Simulation summary

| Compound | Symmetry | System | Functional | Phonon frequency below which 50% of the heat is carried [cm-1] | Phonon frequency below which 90% of the heat is carried [cm-1] |
|---|---|---|---|---|---|
| rhombohedral SrCr2SnO6 | R3 | temperature: 300 K | r²SCAN+U | 63 | 120 |
| tetragonal CoMnSe2 | P-4m2 | temperature: 300 K | r²SCAN+rVV10 | 42 | 104 |
| cubic CuCr5Se8 | F-43m | temperature: 300 K | DFT (r2SCAN) | 44 | 92 |
| rhombohedral Mg2GaSbO6 | R3 | temperature: 300 K | DFT (r2SCAN) | 80 | 157 |
| cubic Mg4B6O12Se | I-43m | temperature: 600 K | DFT (r2SCAN) | 79 | 515 |
| clinopyroxene NaFeGe2O6 | - | temperature: 300 K | r²SCAN+U | 64 | 206 |
| delta′-Ti2N | I41/amd | at 300 K | DFT (r2SCAN) | 110 | 215 |
| Ca(ClO2)2 | Ccce | at 600 K | r²SCAN+rVV10 | 65 | 198 |
| InSiTe3 | P-31m | at 300 K | r²SCAN+rVV10 | 27 | 61 |
| CaMg2ZnF8 | Cmmm | at 600 K | DFT (r2SCAN) | 90 | 267 |
| rhombohedral CdCN2 | R-3m | temperature: 300 K | DFT (r2SCAN) | 55 | 195 |
| T′-Nd2CuO4 | - | temperature: 600 K | DFT (r2SCAN) | 89 | 424 |
| orthorhombic LiCaAs | Pnma | temperature: 300 K | DFT (r2SCAN) | 78 | 133 |
| tetragonal YSF | - | temperature: 600 K | DFT (r2SCAN) | 90 | 245 |
| monoclinic Y2MoO6 | C2/c | temperature: 300 K | DFT (r2SCAN) | 62 | 204 |
| tetragonal BaB2C2 | I4/mcm | temperature: 600 K | DFT (r2SCAN) | 298 | 675 |
| rhombohedral ZnAlPS | R3m | temperature: 300 K | DFT (r2SCAN) | 54 | 165 |
| NiCo3O8 | R-3m | at 300 K | r²SCAN+U+rVV10 | 126 | 296 |
| ZnRh2O4 spinel | - | temperature: 600 K | DFT (r2SCAN) | 80 | 216 |
| orthorhombic BaGd2Te4 | Pnma | temperature: 600 K | r²SCAN+rVV10 | 31 | 80 |
| rhombohedral MgNiCo3O8 | R-3m | temperature: 600 K | r²SCAN+U | 96 | 264 |
| Ba2RhNbO6 | P63/mmc | at 300 K | DFT (r2SCAN) | 61 | 219 |
| tetragonal SrCo2V2O8 | I41cd | temperature: 300 K | r²SCAN+U | 44 | 234 |
| orthorhombic Ba4AgCuO6 | Cmcm | temperature: 600 K | DFT (r2SCAN) | 43 | 139 |